Calculated properties

Calculations on Al2 Co2 Cu1 (I4/mmm, tetragonal) with vdW-DF2 (remark: doubtful: it includes the strain energy of another functional's geometry) yield a formation energy of -0.18 eV/atom. With r²SCAN+D3(BJ), we obtain for a neutral S interstitial in Hf3NbS8 (P-3m1) (36-atom cell) a largest shift of a host atom of 1.037 Å. With GGA-PBEsol, we obtain for the (010) facet of Co3 Ni2 Ru2 (Cm, monoclinic) (film 3.6 angstroms in thickness) a density of states within about 0.2 eV of the Fermi level of 1.789 states/eV per atom, a spin polarisation near the Fermi level of -13.92 % and a largest spin moment on one atom of 1.568 μB. Calculations on Cu1 Hf1 Li1 S4 Zn1 (P222, orthorhombic) with HSE yield a calculated band gap of 2.33 eV. Calculations on the (110) facet of Co1 Ga1 Ru1 V1 (F-43m, cubic) (film 6.2 angstroms in thickness) with r²SCAN (remark: doubtful) yield a work function of 4.70 eV. Calculations on a neutral In-on-Ga antisite (site 1 of 2) in InCu3Ga4O8 (Pmm2) (32-atom cell, from the pure elements) with TM (remark: doubtful: it includes the strain energy of another functional's geometry) yield a formation energy of 1.58 eV. Calculations on Ge1 Ni3 Pd3 Si5 (P4mm, tetragonal) with rev-vdW-DF2 yield a density of states within about 0.4 eV of the Fermi level of 0.311 states/eV per atom. With GGA-PBEsol, we obtain for the (11-20) facet of ordered Rb0.5K0.5CdAs (P-3m1, trigonal) (film 9.0 angstroms in thickness) a calculated band gap of 0.77 eV. With GGA-PBEsol, we obtain for Pd substituting for Ge in Ge (P-3m1) (1 in 36) (remark: doubtful) a substitution energy of 0.39 eV. Calculations on the (010) surface of SrVO3 (P21/m) (5.9 Å film) with r²SCAN+D3(BJ)-ATM yield a net magnetic moment of 0.20 μB/atom. With LDA, we obtain for neutral zinc on the platinum site in Pt2 Sc1 Zn1 (P4/mmm, tetragonal) (32 atoms per supercell) a density of states within about 0.4 eV of the Fermi level of 0.311 states/eV per atom. Calculations on an ultrathin sheet of Hf2 S2 Se4 Zr1 (C2/m, monoclinic) (layer count 1) with vdW-DF-C09 yield a calculated band gap of 0.68 eV. Calculations on Cd1 Ir8 Mo23 (I-4m2, tetragonal) with HSEsol yield a density of states within about 0.4 eV of the Fermi level of 0.740 states/eV per atom. Calculations on a neutral Si vacancy (site 6 of 6) in SnSi6 (C2/m) (42-atom cell, Sn-rich) with SCAN (remark: doubtful: it includes the strain energy of another functional's geometry) yield a formation energy of 2.37 eV. With TPSS, we obtain for In2Al3P5 (I-4m2) a calculated widest gap near the Fermi level of 1.448 eV and a calculated gap between filled and empty levels of 1.448 eV. Calculations on the (001) surface of Mo2VO6 (P42/mnm) (16.6 Å film) with BEEF-vdW (remark: doubtful: the cell's symmetry or starting geometry may have kept it from a lower structure) yield a net magnetic moment of 0.16 μB/atom.